{"formula": "fluorinated monoclinic ZrO2(-111), with 18.0 F per nm²", "case": "reaction ZrCl* + F* + HCl(g) → ZrCl2* + HF(g) at a top Zr atom (originally bonded to 6 F; already out on the surface, 6.4 Å from its lattice site), in a rebuilt form of the surface, 1.33 nm² cell", "xc": "RPBE//r2SCAN+rVV10", "remark": "not checked against measurements; the surface has many rebuilt forms, and lower ones may exist; the surface is metastable, as it has a lower form", "reaction energy of the ligand's uptake [eV]": 0.33}